Simulation summary

| Crystal | Space group | System | Method | Remark | Result |
|---|---|---|---|---|---|
| OH-terminated 4H-SiC(0001) (one OH per surface Si atom) | - | Mo(CO)6 adsorbed, in-plane cell area 0.98 nm² | r2SCAN+rVV10 | on the hexagonally stacked one of this polytype's two terraces | shift in the slab cell's dipole moment caused by adsorption (positive end towards vacuum counted as positive) -0.01 e Å; zero-point correction to the adsorption energy, ΔE$_{ZPE}$ 0.01 eV; entropy of adsorption in the harmonic approximation at 250 °C and 1 bar -167 J/(mol K) |
| zinc-blende Ge$_{0.5}$Si$_{0.5}$ | - | Mn$_{i}$, Δμ$_i$ = 0 for all elements, relative to the elemental phases | rev-vdW-DF2 with HSE06 band edges | a lower state may be missing; not checked against measurements | ΔH$_f$ (E$_F$ = E$_{VBM}$ + E$_g$/2) 1.98 eV; stable charge state q at midgap E$_F$ 0.00 e |
| formation of the PH$_3$⁺/CoCl$_2$⁻ ion pair in electron collisions with free CoCl$_2$(PH$_3$) molecules | - | - | CCSD(T)//ωB97X-D3(BJ) | not checked against measurements | thermodynamic energy threshold E$_{thr}$ at 0 K 8.00 eV |
| Ge(110), with one H on each top Ge atom | - | etch step (*Ge)(*GeH)2GeF + HCl(g) → (*Ge)(*GeH)GeClF + *GeH2 (HCl breaking the Ge-Ge chain bond), 1.36 nm² cell | r2SCAN+rVV10 | - | change in outward dipole moment per cell from the initial surface to the transition state -0.12 e Å; q$_{Hirshfeld}$(reacting Cl, TS) -0.10 e; q$_{Hirshfeld}$(reacting H, TS) -0.01 e; dipole change Δμ per cell along the outward surface normal (adsorbed-product state minus starting surface) -0.08 e Å |
| Si dangling bond (backed by two Si and one O) with added H near the interface of HfO2/nitrided SiO2 on Si(001) | - | depth 0.4 Å in the Si, upper (001) face against SiO$_2$, interface 1 | DFT-r2SCAN | one site in one model; this method missed its lab check | Si-H bond length, charge state 0 1.480 Å; Si-H stretch harmonic vibrational frequency in the 0 charge state 2232 cm-1; anharmonic silicon-hydrogen stretching wavenumber, charge 0 2169 cm-1; harmonic ν(Si-D) at q = 0 1606 cm-1; anharmonic Si-D stretching frequency, charge state 0 1573 cm-1 |
| gas-phase formation of NiHCl and BH$_2$Cl from NiCl$_2$ and BH$_3$ via ligand exchange | - | - | ωB97M-V//ωB97X-D3(BJ) | not checked against measurements | heat of reaction ΔH at 298 K 42.8 kJ/mol; reaction Gibbs free energy (T = 100 °C, p = 1 bar) 31.1 kJ/mol; reaction Gibbs free energy (T = 200 °C, p = 1 bar) 27.5 kJ/mol; reaction Gibbs free energy (T = 300 °C, p = 1 bar) 23.9 kJ/mol; reaction Gibbs free energy (T = 400 °C, p = 1 bar) 20.1 kJ/mol |
| dissociative ionization of gaseous AsOF$_2$ into AsF$_2$ + O⁺ + 2 e⁻ by electron impact | - | - | ωB97M-V//ωB97X-D3(BJ) | not checked against measurements | thermodynamic energy threshold E$_{thr}$ at 0 K 17.11 eV |
| Ru(0001), with a quarter layer of O in hcp hollows (2×2) | - | surface Ru atom (bonded to 9 Ru, and to 2 C of the adsorbate; 1.0 Å below the adsorbate-free surface's top heavy atom) beside intact adsorbed hexafluorobutadiene, coverage 0.99 per nm² | r2SCAN+rVV10 | at best metastable, as a reacted form is lower; a bond of the surface opens | shortest Ru-Ru bond distance 2.61 Å; maximum bond distance r$_{max}$(Ru–Ru) 2.78 Å; d$_{min}$(Ru_surf–C_ads) 2.15 Å; longest surface–adsorbate Ru–C bond 2.21 Å |
| Y,Sc-codoped polar orthorhombic (Pca2_1) HfO$_2$ with Y on 6.25% and Sc on 6.25% of the cation sites and compensating vacancies on 3.12% of the O sites | - | fully relaxed Hf$_{28}$Y$_2$Sc$_2$O$_{62}$ supercell, one special quasi-random structure | r2SCAN+rVV10 | - | Born effective charge Z* of Y (average) 3.93 e; Born effective charge Z* of Hf (average) 5.14 e; Born effective charge Z* of Sc (average) 3.95 e; Born effective charge Z* of O (average) -2.57 e |
| HfO$_2$, tetragonal, S.G. P42/nmc, 6.25% of cation sites occupied by Sn | - | epitaxially strained to the (111) plane of the polar phase at 0% biaxial strain, in its own lowest-energy orientation, single Hf$_{30}$Sn$_2$O$_{64}$ SQS | DFT (LDA) | not checked against measurements | smallest of the three pseudocubic lattice parameters 5.012 Å; intermediate edge length of the pseudocubic cell 5.022 Å; largest pseudocubic lattice parameter 5.135 Å |
| amorphous In$_2$O$_3$ | - | In atom (neighbours O at 2.07, 2.07, 2.15, 2.15 and 2.29 Å; nearest metal In at 3.24 Å; 2.43 Å from the defect) at an O vacancy (charge +2; the missing O was bonded to 3 In; nearest metals In at 2.4 Å, In at 2.6 Å, In at 2.8 Å, In at 3.8 Å and In at 3.9 Å) | DFT-r2SCAN | such values missed their lab check, which had only other elements; a learned potential made the glass | nuclear quadrupole interaction constant C_Q(¹¹⁵In) -282 MHz; asymmetry η$_Q$ of the quadrupole coupling tensor 0.76 |
| a-InGaZnO (In:Ga:Zn = 1:1:4) | - | O atom (neighbours Zn at 1.97 Å (which has 3 O), Zn at 1.99 Å (4 O), In at 2.12 Å (6 O), Zn at 2.15 Å (4 O); H at 2.24 Å; 2.04 Å from the defect) at an O vacancy holding one H (charge -1; as H on metal; the missing O was bonded to 4 Zn; nearest metals Zn at 1.5 Å, Zn at 1.7 Å, In at 2.1 Å, Zn at 2.7 Å and Zn at 3.3 Å) | LAK on r2SCAN geometries | such values missed their lab check; a learned potential made the glass; it may ionize in a larger cell; metals trap two of the electrons, and in HSE06 such forms are almost never as stable as charge +1 | NQCC C_Q for ¹⁷O 2.03 MHz; asymmetry η$_Q$ of the quadrupole coupling tensor 0.46 |
| amorphous Si3N4 with 4.3 NH2 and 4.3 NH per nm² | - | (cyclopentadienyl)tris(dimethylamido)hafnium adsorbed on a full inhibitor layer of CF3COOH (bound by CF3COOH + NH2* → C2O2F3* + NH3; 3.4 per nm²), 1.16 nm² cell | rev-vdW-DF2//r2SCAN+rVV10 | not checked against measurements; one patch of a glass that a learned potential made; the slab has a lower form | molecular adsorption energy (negative if bound) -0.58 eV |
| pristine Co(0001) | - | reaction CoCp2 → Co(C5H5)* + C5H5* (CoCp2 = bis(cyclopentadienyl)cobalt), in-plane cell area 0.84 nm², pressure of the gas 10 Pa | transition-state theory on rev-vdW-DF2//r2SCAN+rVV10 | this method missed its lab check on sticking probabilities; crowded by its periodic images; from a constrained structure, not a true saddle; the adsorbed molecule has a nearly broken bond; with estimated vibrations | log10 of the site-normalized net reaction rate in s⁻¹ at 150 °C, with competing channels neglected 4.2; log10 of the site-normalized net reaction rate in s⁻¹ at 250 °C, with competing channels neglected 4.2; log10 of the site-normalized net reaction rate in s⁻¹ at 350 °C, with competing channels neglected 4.2; log10 of the site-normalized net reaction rate in s⁻¹ at 450 °C, with competing channels neglected 4.0 |
| gaseous GeMe2(tBu) | - | name: (tert-butyl)dimethylgermanium | binary-encounter-Bethe (BEB) theory on Hartree-Fock orbitals with an ωB97M-V threshold | not checked against measurements | maximum total electron-impact ionization cross section 20.3 Å²; position of the maximum in the electron ionisation cross-section 70 eV |
| gaseous dmap⁻ | - | singlet, anion of: 1-dimethylamino-2-propoxyl radical | ωB97X-D3(BJ) | - | least positive CH$_3$ fragment charge (Hirshfeld) -0.13 e; max. signed Hirshfeld charge on one CH$_3$ group -0.01 e; q$_{Hirshfeld}$(CH group) -0.08 e; net Hirshfeld charge on the O atom -0.53 e; q$_{Hirshfeld}$(CH$_2$ group) -0.03 e; net Hirshfeld charge on the N atom -0.19 e |
| InGaZnO$_4$ | No. 10 | (V$_{Ga}$–W$_{In}$) defect complex, Ga and Zn ordered in rows, charge +2, spin 1, on the In site with 6 O at a mean 2.19 Å, about C1 symmetry, nucleus: Zn with 4 O at 1.92 to 2.00 Å, 4.09 Å from the atom with the most spin | r2SCAN on HSE06 geometries | the isotropic part lacks core polarization | isotropic hyperfine coupling constant of ⁶⁷Zn -16.1 MHz; axial hyperfine parameter b(⁶⁷Zn) (where A∥ = a + 2b) 2.70 MHz |
| CCO/Mo(110) adsorption system | - | - | rev-vdW-DF2 | - | minimum bond length from adsorbed-species carbon to surface molybdenum 2.04 Å; minimum bond length from adsorbed-species oxygen to surface molybdenum 2.24 Å; intramolecular C–C bond length of the adsorbed species 1.38 Å; intramolecular C–O bond length of the adsorbed species 1.28 Å |
| a-InGaZnO (In:Ga:Zn = 4:1:1) | - | In atom (bonded to 6 O; 3.54 Å from the defect) at an O vacancy holding one H (charge +1; as H on metal; the missing O was bonded to 2 In and 1 Ga; nearest metals In at 2.0 Å, In at 2.2 Å, Ga at 2.9 Å, In at 3.3 Å and In at 3.9 Å) | LAK on r2SCAN geometries | such values missed their lab check, which had only other elements; a learned potential made the glass; includes a lasting rearrangement of the glass; the sign means little, as η is near 1 | nuclear quadrupole interaction constant C_Q(¹¹⁵In) 215 MHz |
| wurtzite ZnO | P63mc | Ru on Zn's site, in its lowest form at each charge | DFT-HSE06 | not checked against measurements | (+1/0) donor level above the valence band 2.23 eV; pressure coefficient of the (+1/0) transition level relative to the valence band maximum -10 meV/GPa; rate of change with pressure of E$_C$ − E$_T$ for the (+1/0) level 26 meV/GPa |
| ordered Hf$_{0.5}$Zr$_{0.5}$O$_2$ | No. 7 | (V$_{O}$–V$_{Hf}$) defect complex, polar orthorhombic phase, Hf and Zr in alternate (001) planes, charge -3, spin 1/2, on the O site with 2 Hf and 1 Zr at a mean 2.11 Å, about C1 symmetry, nucleus: O with 2 Hf at 2.05 to 2.25 Å and 2 Zr at 2.15 to 2.27 Å, 5.44 Å from the atom with the most spin | DFT-HSE06 | - | p-projected spin magnetization within the atom's PAW sphere 0.006 electrons |
| a-SiO$_2$ with a surface OH coverage of 4.1 per nm² | - | methoxo(methyl)bis(methylcyclopentadienyl)hafnium adsorbed on a full inhibitor layer of bis(dimethylamino)dimethylsilane (bound by SiMe2(NMe2)2 + H* → SiC4H12N* + C2H7N; 2.1 per nm²), less one molecule per cell,, in-plane cell area 1.45 nm² | r2SCAN+rVV10 | not checked against measurements; one patch of a glass that a learned potential made; the reference layer relaxed to a lower form; the slab has a lower form | molecular adsorption energy (negative if bound) -0.93 eV |
| C | No. 227 | glide on (111) with slip vector 1/2[1$\bar{1}$0], shuffle set | HSE06 on r2SCAN geometries | not checked against measurements | unstable stacking fault energy γ$_{usf}$ with relaxation only normal to the slip plane 10067 mJ/m² |
| one fluorine atom introduced into the amorphous Ti$_{35}$Al$_{15}$N$_{50}$ structure | - | in one cell, at the highest saddle of the easiest endless path, with nearby atoms Ti 2.00, Al 2.27, N 2.28 Å away, without zero-point energy | PBEsol on rescaled r2SCAN geometries | not checked against measurements; a most stable site has a host atom moved to another place, and a lower one may have been missed; for H in metallic glasses such barriers are mostly above the measured ones; a learned potential made the glass | diffusion barrier 2.32 eV |